InGaSTe [P-3m1] / PET-MAD-S 1.6+D3(BJ) (machine-learned potential) / cell volume per atom: 28 Å³ per atom
SrRhGa [P4/nmm, No. 129], (001) biaxial strain, ε = +0.75% / AM05 / cell volume per atom: 24 Å³ per atom